compound & method & minimum interfacial distance [Å] & interfacial dipole shift [eV] \\
\hline
Pm-3m FeNi3(100) on Fm-3m BaTe(100) & r2SCAN+rVV10 & 2.69 & 2.16 \\